First-principles data

Formula & System & Theory & Remark & Result \\
\hline
intermediate in the gas-phase ligand-exchange reaction IrHF$_{5}$ + BH$_{3}$ → IrH$_{2}$F$_{4}$ + BH$_{2}$F & quartet, whose only reacting bonds are the old B-H and the new B-F & r²SCAN-D4//ωB97X-D3(BJ) & not checked against measurements; strong spin-orbit coupling is left out & ΔH_298 with respect to the isolated reactants -141.6 kJ mol⁻¹ \\
beta-gallium sesquioxide & N on the O site adjacent to Fe on the Ga site, +1 charge state, total spin 5/2, 6-fold coordinated Ga site (mean Ga–O distance 2.00 Å) and 3-fold coordinated O site (mean O–Ga distance 1.87 Å), approximate point group Cs & HSE06 & - & summed spin population Σρ(Fe) 4.28 electrons; summed spin population Σρ(Ga) 0.04 electrons; summed spin population Σρ(N) 0.10 electrons; summed spin population Σρ(O) 0.59 electrons \\